Calculated properties

The band of the rock of CH3 bonded to C (mixed with the C-C stretch of CH3 bonded to C; the 3rd highest in wavenumber of 4 such; 2 modes per cell) at the reacting site before the step O-AlMe(OiPr)* + H2O → O-Al(OH)(OiPr)* + CH4 (earlier: AlMe2(OiPr) monomer binds at O-H and loses Me as CH4) on amorphous InGaZnO4 with 6.9 OH per nm² (1.2 nm² cell) was studied in rev-vdW-DF2 (remark: such values missed their lab check in r2SCAN+rVV10; one small patch, and a learned potential made the glass), where its intensity-weighted average harmonic wavenumber equals 911 cm⁻¹. A vacancy–hydrogen defect pair (V_{B}–H_{i}) in boron nitride (space group F-43m) (charge 0, spin 1, about C3v symmetry, nucleus: H with 1 N at 1.02 Å, part of the defect, 2.02 Å from the atom with the most spin) was studied in PBEsol on HSE06 geometries, where its ¹H Fermi contact coupling equals 0.14 MHz, its ¹H dipolar hyperfine coupling T (A∥ = a_iso + 2T) equals 0.64 MHz and its net spin within the atom's Voronoi cell equals 0.035 electrons. Within HSE06 on r2SCAN geometries, a Ga atom (bonded to 5 O at 1.84 to 2.09 Å) in amorphous oxide of In and Ga in the atomic ratio 2:1 (sample 5, generated by quenching, no defect introduced) (remark: such values missed their lab check; a learned potential made the glass) is found to have a nuclear quadrupole coupling constant C_Q of ⁷¹Ga of -24.5 MHz. a supported Mn_5 cluster on bare RuAl(110) (most stable structure located, not reacted with the substrate) was studied in RPBE (remark: the same calculation in r2SCAN+rVV10 missed its lab check), where its per-atom dissociation energy of the supported cluster into isolated adatoms equals 0.13 eV, its binding energy per atom relative to free atoms (positive = bound) equals 3.09 eV and its energy required to break up into separate 3- and 2-atom clusters on the surface equals 0.24 eV. a wurtzite Al0.67Sc0.33N(0001) film sandwiched between Ti-terminated TiN(111) electrodes under short-circuit conditions (8 cation planes thick, ordered alloy with zigzag chains of the rarer cation, rock-salt TiN strained to fit the film, abrupt single-domain model, with 1 N removed and 1 O added for each outermost cation at its top interface, at the bottom electrode) was studied in PBEsol with a finer k-mesh on r2SCAN+rVV10 geometries (remark: the same calculation in r2SCAN+rVV10 missed its lab check; the electrode is strained by up to 5.6%; a band edge is near the Fermi level in r2SCAN+rVV10, so carriers may spill into the film; includes any change in the interface's bonding), where its change in the interfacial barrier E_C − E_F on ferroelectric switching (P away from minus toward the electrode) equals -1.18 eV. Within r²SCAN, a niobium–vacancy defect pair (NbSn–VSn) in tetragonal rutile tin dioxide (energetically preferred configuration in each charge state) (remark: the supercell may bias an open shell's anisotropy; not checked against measurements) is found to have a lowest of the three principal elastic dipole components, charge -2, Fermi level pinned to the VBM (positive = lattice dilation) of 1.1 eV, a middle of the three eigenvalues of the elastic dipole P, charge state q = -2, Fermi level pinned at the VBM, P > 0 for expansion of 6.6 eV and a highest principal component of the elastic dipole tensor, P_max (charge state -2, Fermi level at the valence band maximum, positive for expansion of the host) of 12.2 eV. A (1 0 1) slab of titanium dioxide (space group P42/mnm) (rutile-type structure, 17.4 Å slab, cut between atomic planes 0.97 Å apart, with O outermost on both sides, reconstructed in a cell of 5.46 × 9.19 Å, for the Ti atom 2.28 Å below the outermost atom) was studied in r²SCAN (remark: may depend on the slab's thickness), where its net Bader charge equals 2.28 e and its d_min(Ti-O) equals 1.764 Å. Within HSE06-D3(BJ)//r2SCAN+rVV10, the reaction O-Ta(NMe2)4* + O3 → O-Ta(NMe2)3(NMeCH2-OOOH)* (oxidant's insertion; following O-H* + Ta(NMe2)5 → O-Ta(NMe2)4* + HNMe2; the grafted Ta is bonded to one O of the surface) on α-cristobalite SiO2(101) surface with a single-silanol density of 4.9 nm⁻² (1.63 nm² simulation cell) (remark: not checked against measurements; a higher saddle may lie on the way; a spin crossing wasn't calculated; an electron probably moves on adsorption; one determinant describes ozone poorly; the surface has already gained unpaired spins) is found to have an energy barrier measured from the adsorbed state of 0.74 eV. A free-standing 0.85 nm diameter [2-1-10] nanowire of Ni2Al3 (space group P-3m1) (17 atoms per repeat, as Al10Ni7) was studied in RPBE on rescaled r2SCAN geometries (remark: not checked against measurements), where its energy per atom relative to the bulk crystal at 0 K (excess atoms referenced to Ni metal) equals 0.731 eV per atom and its surface energy per nominal area at 0 K (excess atoms referenced to Ni metal) equals 1.79 J m-2. Within HSE, near-interfacial V_O defect containing 2 added F atoms, a-HfO2 on a-SiO2 (distance from interface 1 into the amorphous SiO2: 5.5 Å) (remark: one site in one model; shallow levels aren't counted) is found to have an only stable charge state within the gap of amorphous HfO2 of 0.00 e. the gas-phase reaction Mg(OAc)2 → Mg(OAc) + OAc was studied in CCSD(T)//PBE0-D3(BJ) (remark: not checked against measurements; the program warned about an electronic state), where its DH_298 (bond dissociation enthalpy) equals 548.3 kJ/mol. Within r2SCAN+rVV10, a surface Co atom (bonded to 9 Co, and to O of the adsorbate; 0.1 Å above the adsorbate-free surface's top heavy atom; one of 2 alike) beside the adsorbed product of the step OH* → O* + H* (earlier: OH is adsorbed alone) on bare Co(0001) (coverage 1.19 per nm²) (remark: the product may have lower forms) is found to have a lower end of the Co–Co bond-length range of 2.42 Å, a longest Co–Co bond length of 2.56 Å and a surface–adsorbate Co–O bond length of 1.85 Å. Within ωB97M-V/SMD//B3LYP-D4 with no outer waters, the complexation equilibrium Au(C3H4N2)(H2O)⁺ + C3H4N2 = Au(C3H4N2)2⁺ + H2O in aqueous medium (ligand, in any protonation state: imidazole) (remark: this method missed its lab check; the method's mean absolute error on like measurements is 9.3 log units) is found to have a decadic logarithm of the complexation constant at 25 °C of 10.8 and a standard reaction Gibbs energy at 25 °C of -61.9 kJ/mol. Within r²SCAN, an O atom (bonded to 2 In and 2 Zn at 2.00 to 2.19 Å) in amorphous oxide of In and Zn in the atomic ratio 1:2 (sample 3, generated by quenching, no defect introduced) (remark: such values missed their lab check; a learned potential made the glass) is found to have a C_Q(¹⁷O) of 2.75 MHz and a quadrupolar asymmetry parameter η_Q of 0.88. Within PBEsol on HSE06 geometries, Si on C's site next to interstitial F in 4H-SiC (space group P63mc) (4H polytype, charge 0, spin 1/2, on the hexagonal site of C, about Cs symmetry, nucleus: Si with 3 C at 1.84 to 1.86 Å and 1 Si at 2.24 Å, 2.24 Å from the atom with the most spin) (remark: this charge is never the stable one) is found to have a net spin within the atom's Voronoi cell of 0.190 electrons. The band of the bend of NH bonded to three Ga (2 modes per cell) at the reacting site after the step N-H* + SiMe3(NMe2) → N-SiMe3* + HNMe2 on GaN(10-10), with one NH2 on each top Ga and one H on each top N (1.0 nm² cell) was studied in r2SCAN+rVV10 (remark: the product may have lower forms), where its lowest harmonic normal-mode frequency within the band equals 950 cm⁻¹ and its ω_harm (highest mode of the band) equals 973 cm⁻¹.